DFT results

| formula | system | method | remark | result |
|---|---|---|---|---|
| the reaction CCCCC* → CCC* + C2* on Ir(211) | - | harmonic transition-state theory on rev-vdW-DF2 | this method missed its lab check on barriers | log10 of the forward rate constant in s⁻¹ (200 °C) 1.1; log10 of the forward rate constant in s⁻¹ (300 °C) 3.1; log10 of the forward rate constant in s⁻¹ (400 °C) 4.5; log10 of the backward rate constant in s⁻¹ (300 °C, per site at unit coverages) -2.5 |
| tetragonal (P42/nmc) HfO2 with N on 1.56% of the anion sites and F on 1.56% of the anion sites | supercell of Hf32O62NF, σij = 0 for all components | r²SCAN+rVV10 | not checked against measurements | shortest edge of the pseudocubic cell 5.053 Å; middle edge of the pseudocubic cell 5.053 Å; longest edge of the pseudocubic cell 5.178 Å |
| reaction RhF* + H* → Rh* + HF* on Si-terminated MnP-type RhSi(011) (axes b < a < c) | - | harmonic transition-state theory on r²SCAN+rVV10//rev-vdW-DF2 | the same calculation in rev-vdW-DF2 missed its lab check on barriers; a bond is so stretched that an adsorbate may be little more than its pieces; the saddle is only one stage's, and another may be higher; the barrier may be far too high, as the path may not begin at the reactant's lowest pose; the path may not begin at the reactant's pose; DFT didn't follow the whole path | log10 of the forward rate constant in s⁻¹ (200 °C, per site at unit coverages) 1.4; log10 of the forward rate constant in s⁻¹ (300 °C, per site at unit coverages) 3.4; log10 of the forward rate constant in s⁻¹ (400 °C, per site at unit coverages) 4.8 |
| chlorine-passivated Si(100)-2×1 surface with a single Cl on every dimer atom | surface Cl atom (bonded to Sn of the adsorbate; 2.9 Å above the adsorbate-free surface's top heavy atom) beside reacted Sn(NMe2)4 (split into C4H12Cl2N2Sn (with Cl2 from the slab, with no bond to the surface) and 2 × C2H6N (on Si)), coverage 0.85 × 10¹⁴ cm⁻² | r²SCAN on r²SCAN+rVV10 geometries | other products may be lower | Bader charge of Cl (ground state) -0.63 e; Bader charge of Cl (with the core hole, counting its charge) 0.05 e |
| rearranged fluorinated β-Ga2O3(010) (terminal F and μ-F) + 5.8 adsorbed HF/nm² | 1.37 nm² slab cell | r²SCAN+rVV10 | a rebuilt layer, which a real surface needn't reach | mean Bader charge (added F bonded to 2 Ga) -0.76 e; mean F-Ga bond length (added F bonded to 2 Ga) 1.926 Å |
| YF3(010) surface | reaction Y* + 3 F* + 3 Hacac(g) → Y vacancy + Y(acac)3(g) + 3 HF(g) at a top Y atom (originally bonded to 8 F), 1.66 nm² slab cell | HSE06-D3(BJ)//r²SCAN+rVV10 | r2SCAN+rVV10 missed its lab check on which materials etch | overall reaction energy per atom removed 4.52 eV |
| Ruddlesden-Popper Sr3Ti2O7 | (001) film at +2% biaxial strain, space group Cmc21, the ideal Ruddlesden-Popper cell's axes a ≤ b | DFT-PBEsol | not checked against measurements; functionals give different space groups | mean polar displacement of Ti along a 0.085 Å; mean polar displacement of Ti along b 0.085 Å; mean polar displacement of Ti along c 0.000 Å |
| zircon-type HfO4Si | Vac_O-Si_Hf associate, q = +2, point group Cs | RPBE at r²SCAN's lattice | - | mean distance from Si to 6 O neighbours (for the defect's Si, 96-site cell) 1.876 Å |
| wurtzite AlN with B on 8.33% of the cation sites | (0001) film at 0% biaxial strain, one quasi-random Al44B4N48 cell, lowest unconstrained path found for polarization reversal in 48 formula units | DFT (LDA) | not checked against measurements | switching barrier 87.8 meV per formula unit |
| elementary step IrI3* → IrI2* + I* at the Al/Ir-terminated (110) surface of IrAl | - | r²SCAN+rVV10//rev-vdW-DF2 | this method puts whole depositions too far uphill | reaction energy (each species adsorbed separately) -0.49 eV |
| substitutional Mg on the Al site at the Σ5(310)[001] symmetric tilt grain boundary of CsCl-type RuAl | GB solute coverage = 1.18 atoms nm⁻² | RPBE | not checked against measurements | segregation energy from the same sort of site in bulk RuAl (negative if bound) (most stable site) -0.98 eV |
| a rearranged form of fluorinated wurtzite ZnO(10-10), with F, after replacing 2.2 O per nm² by 2 F each | 1.34 nm² cell | r²SCAN+rVV10 | a rebuilt layer, which a real surface needn't reach; from a provisional projection | mean F-Zn ICOHP (added F bonded to 3 Zn, with at least one of those over 0.6 Å above it) -1.11 eV; mean F-Zn bond order ICOBI (added F bonded to 3 Zn, with at least one of those over 0.6 Å above it) 0.12 |
| amorphous In-Ga oxide (In:Ga = 3:1) | O atom (bonded to 2 In and 1 Ga; 3.96 Å from the defect) at an O vacancy (charge +2; the missing O was bonded to 3 In; nearest metals In at 2.3 Å, In at 2.4 Å, In at 2.5 Å, In at 2.8 Å and Ga at 3.7 Å) | LAK on r²SCAN geometries | such values missed their lab check; a learned potential made the glass | quadrupole coupling C_Q of ¹⁷O 3.72 MHz |
| the intrinsic stacking fault on (111) in a random fcc Cu0.667Zn0.333 alloy | without segregation | DFT-r2SCAN | this method missed its lab check | fault energy -9.8 mJ/m² |
| monoclinic O2Zr | Vac_O-Vac_O associate, charge-state-specific ground-state geometry | DFT-HSE06 | not checked against measurements | relaxation volume (charge +1, Fermi level at the valence band top) -2.2 Å³; relaxation volume (charge +1, Fermi level at the conduction band bottom) -2.7 Å³ |
| gas-phase reaction [CuMe]2 → 2 CuMe | - | ωB97M-V//PBE0-D3(BJ) | not checked against measurements; unsure, as CCSD(T) disagrees | dissociation enthalpy at 298 K 103.7 kJ/mol; Gibbs energy of reaction at 298 K and 1 bar 68 kJ/mol; Gibbs energy of reaction at 500 K and 1 bar 43 kJ/mol; Gibbs energy of reaction at 700 K and 1 bar 18 kJ/mol |
| gaseous sulfur dioxide (SO2) | O atom (bonded to S; one of 2 alike), free gas-phase molecule | r²SCAN ΔSCF on r²SCAN+rVV10 geometries | - | core-level O 1s binding energy (from the vacuum level, calibrated to one measured line) 539.87 eV; core-level O 1s binding-energy shift (relative to O bonded to 2 H in gaseous H2O) -0.03 eV; initial-state part of the O 1s shift (relative to O bonded to 2 H in gaseous H2O) 1.59 eV; final-state (screening) part of the O 1s shift (relative to O bonded to 2 H in gaseous H2O) -1.62 eV |
| hydroxylated (101) face of α-cristobalite SiO2 with 4.9 OH nm⁻² present as single silanols | band of the torsion of OH bonded to Si (mixed with the symmetric N-C stretch of CH3 bonded to N; the 2nd highest in wavenumber of 3 such; one mode per cell) at the reacting site after the step O-H* + SiMe2(NMe2)2 → O-SiMe(NMe2)2* + CH4, 1.6 nm² per periodic cell | r²SCAN+rVV10 | the product may have lower forms | share of the named motion in the band 29 % |
| Ge dangling-bond site (backing atoms Ge, Ge, O) with incorporated fluorine in the vicinity of the interface of Al2O3 with (001)-oriented Ge | 0.8 Å deep in Ge, interface 1, top Al2O3/Ge(001) interface | DFT-r2SCAN | one site in one model; the site was built around H, so may be tight; a lower structure may be missing; the passivant also bonds to other atoms; not checked against measurements | binding energy (positive if bound) relative to a free F atom (charge 0 before and after) 5.11 eV; binding energy (positive if bound) relative to a free F atom (Fermi level at the VBM of Ge) 5.01 eV; binding energy (positive if bound) relative to a free F atom (Fermi level at mid-gap of Ge) 4.88 eV; binding energy (positive if bound) relative to a free F atom (Fermi level at the CBM of Ge) 4.75 eV |
| silicon at a Σ7 (321)[-111] symmetrical tilt grain boundary in body-centered cubic molybdenum | taking the place of molybdenum atoms, 5.38 solute atoms per square nanometre | DFT-r2SCAN | the solute changed the boundary's structure | shortest Si-Mo distance 2.42 Å; shortest Si-Si distance 2.73 Å; Bader charge of the Si solute -0.45 e; expansion normal to the boundary, relative to the clean one -0.26 Å |
| the gas-phase ion-pair formation e⁻ + Y(SiH3)Cl2 → YCl2⁺ + SiH3⁻ + e⁻ | - | ωB97M-V//ωB97X-D3(BJ) | not checked against measurements | thermochemical threshold energy at 0 K 7.63 eV |
| initially clean amorphous HfO2 after adsorption of 10.0 HBr/nm² | 1.20 nm² slab cell | rev-vdW-DF2//r²SCAN+rVV10 | a rebuilt layer, which a real surface needn't reach; one patch of a glass that a learned potential made | shift of the vacuum level from the unmodified surface (against the potential deep in the slab) 0.77 eV |
| reaction Cu(P(CH3)3)(acac)(g) + 3 AlH3(N(CH3)3)(g) → CuAl2(s) + AlH2(acac)(g) + 3 N(CH3)3(g) + P(CH3)3(g) + 7/2 H2(g) | acac: acetylacetonate | ωB97M(2) with measured sublimation enthalpies and rev-vdW-DF2's formation energy of the solid | the same calculation in ωB97M-V missed its lab check | reaction enthalpy at 298 K -1.16 eV |
| interstitial O in non-crystalline In2O3 | charge -2, as an oxide ion, with O bonded to In at 2.09 Å, In at 2.15 Å, In at 2.24 Å, In at 2.34 Å | DFT-r2SCAN | a learned potential made the glass | highest harmonic wavenumber of the defect's atoms, with the host held 516 cm-1; Bader charge of that O -1.27 e |